Computed values

According to r²SCAN+rVV10, YSb3Te6 in R-3m (no spin) has a density of 6.09 g/cm³ and a cohesive energy of 3.28 eV/atom.
According to r2SCAN, Li$_5$InSe$_4$ in P2$_1$/m has a density of 3.76 g/cm³, an energy above competing phases of 37 meV/atom and a cohesive energy of 3.28 eV/atom.
At the rev-vdW-DF2 level, TbSeBr in Pmmn shows a density of 5.70 g/cm³ and an energy above competing phases of 13 meV/atom.
According to r2SCAN, Sr$_6$YRh(BO$_3$)$_6$ in R$\bar{3}$ has a density of 4.51 g/cm³, an energy above competing phases of -18 meV/atom and a cohesive energy of 6.35 eV/atom.
At the r²SCAN+rVV10 level, cubic germanium telluride in Fm$\bar{3}$m shows a density of 6.28 g/cm³, an energy above competing phases of 49 meV/atom and a cohesive energy of 3.29 eV/atom. When GeTe (Fm-3m) is measured, the density is 6.14 g/cm³ (halite). When GeTe (R3m) is measured, the cohesive energy is 589 kJ/mol (heats of formation).
At the r2SCAN level, ordered Hg$_{0.8}$Cd$_{0.2}$Se in I$\bar{4}$m2 shows a density of 7.39 g/cm³, an energy above competing phases of 6 meV/atom, a cohesive energy of 1.91 eV/atom and a states at Fermi level of 0.00 per eV per atom.
According to r2SCAN, Nb$_5$Si$_3$B in P6$_3$/mcm has a density of 6.99 g/cm³, an energy above competing phases of -6 meV/atom, a cohesive energy of 6.57 eV/atom and a states at Fermi level of 0.46 per eV per atom.
At the r2SCAN level, YAsO3 in P21/m shows a density of 5.60 g/cm³, an energy above competing phases of 88 meV/atom and a cohesive energy of 5.68 eV/atom.
At the r²SCAN+rVV10 level, Zr$_3$InS in Cmcm shows a density of 6.67 g/cm³, an energy above competing phases of 12 meV/atom, a cohesive energy of 5.71 eV/atom and a states at Fermi level of 0.58 per eV per atom.
At the r2SCAN level, Co$_3$Ga$_2$ in R$\bar{3}$m shows a density of 8.07 g/cm³, an energy above competing phases of 68 meV/atom, a cohesive energy of 4.05 eV/atom and a states at Fermi level of 0.84 per eV per atom.
At the r²SCAN+rVV10 level, Zr$_6$Ru$_7$Al$_{16}$ in Fm$\bar{3}$m shows a density of 6.07 g/cm³, an energy above competing phases of 26 meV/atom, a cohesive energy of 5.61 eV/atom and a states at Fermi level of 0.53 per eV per atom.
According to HSEsol, Mg$_8$Sn$_7$BAs$_{16}$ in I$\bar{4}$ has a density of 4.49 g/cm³ and an energy above competing phases of 71 meV/atom.
At the r2SCAN level, MoRh$_6$Sn in P4/mmm shows a density of 11.87 g/cm³, an energy above competing phases of -28 meV/atom, a cohesive energy of 5.50 eV/atom and a states at Fermi level of 0.54 per eV per atom.
According to r²SCAN+rVV10, Tl2BaO2 in R-3m has a density of 8.63 g/cm³, an energy above competing phases of 28 meV/atom and a cohesive energy of 4.08 eV/atom.
At the r2SCAN level, Mg$_2$Pd$_5$Te in Pbam shows a density of 9.07 g/cm³, an energy above competing phases of 16 meV/atom, a cohesive energy of 3.83 eV/atom and a states at Fermi level of 0.44 per eV per atom.
According to PBEsol, A15 Cr$_3$Ru has a density of 8.94 g/cm³, an energy above competing phases of 79 meV/atom and a states at Fermi level of 1.42 per eV per atom.
According to rev-vdW-DF2, ZrSnTe$_4$ in Cmc2$_1$ has a density of 6.30 g/cm³ and an energy above competing phases of 37 meV/atom.
According to r2SCAN, HfGa$_{26}$As$_{27}$ in F$\bar{4}$3m has a density of 5.37 g/cm³, an energy above competing phases of 47 meV/atom, a cohesive energy of 3.35 eV/atom and a states at Fermi level of 0.11 per eV per atom.
At the r²SCAN+rVV10 level, ordered Mg$_{0.5}$Hg$_{0.5}$Te in R3m shows a density of 5.85 g/cm³, an energy above competing phases of 11 meV/atom and a cohesive energy of 2.46 eV/atom.
At the r2SCAN level, MnMoN2 in Pbcm shows a density of 7.39 g/cm³, an energy above competing phases of 11 meV/atom and a cohesive energy of 5.24 eV/atom.
According to r²SCAN+rVV10, orthorhombic praseodymium chromite has a density of 6.94 g/cm³ and an energy above competing phases of -138 meV/atom. When it is measured, the density is 6.949 g/cm³ (perovskite, from unit-cell volume).
According to r2SCAN, ditungsten boride in I4/mcm has a density of 17.11 g/cm³, an energy above competing phases of -16 meV/atom, a cohesive energy of 7.64 eV/atom and a states at Fermi level of 0.54 per eV per atom. As measured, it has a density of 17.09 g/cm³ (tetragonal, theoretical density).
According to r²SCAN+rVV10, La4GeAsTe2 in P2/m has a density of 6.22 g/cm³, an energy above competing phases of -3 meV/atom, a cohesive energy of 5.35 eV/atom and a states at Fermi level of 0.30 per eV per atom.
At the r²SCAN+rVV10 level, CuCd2BSe4 in I-42m shows a density of 5.77 g/cm³, an energy above competing phases of 83 meV/atom and a cohesive energy of 3.37 eV/atom.
According to r²SCAN+rVV10, YRh3B2 in P6/mmm has a density of 8.94 g/cm³, an energy above competing phases of -4 meV/atom, a cohesive energy of 6.51 eV/atom and a states at Fermi level of 0.36 per eV per atom.
At the SCAN level, HfSiO4 in I41/amd shows a density of 7.02 g/cm³. In experiments on it, the density is 7 g/cm³ (tetragonal, 298 K).
At the r²SCAN+rVV10 level, VSeS in R3m shows a density of 4.73 g/cm³, an energy above competing phases of 36 meV/atom and a cohesive energy of 4.52 eV/atom.
According to PBEsol, Ta$_3$Al$_2$C in P4$_1$32 has a density of 11.64 g/cm³, an energy above competing phases of 0 meV/atom and a states at Fermi level of 0.30 per eV per atom.
At the r2SCAN level, TmP in Fm-3m shows a density of 7.66 g/cm³, an energy above competing phases of -282 meV/atom and a states at Fermi level of 0.08 per eV per atom. In the lab, it shows a density of 7.669 g/cm³ (X-ray).
According to r2SCAN, Sr2Ta2O7 in Cmcm has a density of 6.99 g/cm³, an energy above competing phases of -11 meV/atom and a cohesive energy of 6.91 eV/atom.
According to PBEsol, V$_3$GeN in Cmcm has a density of 6.90 g/cm³, an energy above competing phases of 6 meV/atom and a states at Fermi level of 0.80 per eV per atom.
At the r²SCAN+rVV10 level, Hg$_4$MnTe$_4$Se in I$\bar{4}$ shows a density of 7.35 g/cm³, an energy above competing phases of 70 meV/atom and a cohesive energy of 2.16 eV/atom.